[HSE] hexagonal La2O3 (P-3m1), Si on La's site, charge 0, spin 1/2, about Cs symmetry, nucleus: La with 7 O at 2.37 to 2.84 Å, 3.92 Å from the atom with the most spin (remark: hardly checked against measurements for such a metal; this charge is never the stable one; probably depends on the cell's size; the orbital term is left out, and may be large; the isotropic part lacks core polarization): lanthanum-139 principal hyperfine constant closest to zero = -3.38 MHz, intermediate-magnitude principal value of the HFC tensor A(¹³⁹La) = -11.0 MHz, eigenvalue of the ¹³⁹La hyperfine interaction tensor with the largest absolute value = -12.3 MHz